First-principles data

monoclinic Ca1 Na1 O6 Ta1 Ti1 [P2<sub>1</sub>] was studied in DFT (r2SCAN), where its calculated electronic band gap equals 2.76 eV.
Within hybrid DFT (HSE06), trigonal O6 Pt2 Sn1 [P-31m] is found to have a calculated electronic band gap of 1.97 eV.
Within DFT (r2SCAN), rhombohedral N4 Nb1 Ti3 [R3m] is found to have a calculated electronic band gap of 0.00 eV.
monoclinic ordered Ge<sub>0.5</sub>Si<sub>0.5</sub>O<sub>2</sub> [P2/c] was studied in DFT (r2SCAN), where its calculated electronic band gap equals 4.28 eV.
Within HSE06+D3, orthorhombic P4 Pd3 S2 [Pbca] is found to have a calculated electronic band gap of 1.48 eV.
Hf2Pt2InSb [P-4m2] was studied in DFT (PBEsol), where its calculated electronic band gap equals 0.75 eV.
Within r2SCAN+rVV10, orthorhombic As1 In1 S1 [Pnma] is found to have a calculated electronic band gap of 1.04 eV.
rhombohedral Pt4 S6 Sn1 [R-3m] was studied in r2SCAN+rVV10, where its calculated electronic band gap equals 0.00 eV.
Within DFT (r2SCAN), LiTi6C5O2 [R3m] is found to have a calculated electronic band gap of 0.00 eV.
Within hybrid DFT (HSE06), Cu6HfTaTe7I [Cm] is found to have a calculated electronic band gap of 1.75 eV.
tetragonal Be1 Pd2 S3 [I-4m2] was studied in DFT (r2SCAN), where its calculated electronic band gap equals 0.12 eV.
monoclinic N7 Na1 P4 [C2/c] was studied in hybrid DFT (HSE06), where its calculated electronic band gap equals 5.71 eV.
trigonal As2 Mo1 Te2 [P3m1] was studied in TASK, where its calculated electronic band gap equals 0.77 eV.
Within hybrid DFT (HSE06), ScTa3S6 [P63/mcm] is found to have a calculated electronic band gap of 0.39 eV.
trigonal As1 Ga3 Se2 Si1 Te1 [P3m1] was studied in DD-r2SCANH with spin-orbit coupling, where its calculated electronic band gap equals 1.14 eV.
SnGeTe2 [R3m] was studied in hybrid DFT (HSE06), where its calculated electronic band gap equals 0.65 eV.
Within G0W0 with spin-orbit coupling, orthorhombic Nb1 O4 Sb1 [Pna2<sub>1</sub>] is found to have a calculated electronic band gap of 4.05 eV. When it is measured, the band gap is 3.1 eV (powder).
Within r2SCAN+rVV10, tetragonal K1 La1 Pb4 Se6 [I4<sub>1</sub>/amd] is found to have a calculated electronic band gap of 1.28 eV.
Within hybrid DFT (HSE06), orthorhombic Mn1 O4 Pd1 [P2<sub>1</sub>2<sub>1</sub>2] is found to have a calculated electronic band gap of 2.07 eV.
Within DD-r2SCANH with spin-orbit coupling, tetragonal Cu1 In1 Mg2 Te4 [I-42m] is found to have a calculated electronic band gap of 1.79 eV.
Within hybrid DFT (HSE06), GaAl4N5 [P3m1] is found to have a calculated electronic band gap of 4.39 eV.
In2SbTe [P4/mmm] was studied in r2SCAN+rVV10, where its calculated electronic band gap equals 0.00 eV.
Within hybrid DFT (HSE06), Bi4CuRh4SnIr3Te3Se8 [R3] is found to have a calculated electronic band gap of 0.57 eV.
antifluorite Mg<sub>2</sub>Sn was studied in r2SCAN+rVV10 (remark: without spin-orbit coupling), where its calculated electronic band gap equals 0.20 eV. As measured, it has a band gap of 0.35 eV (antifluorite, at 0 K).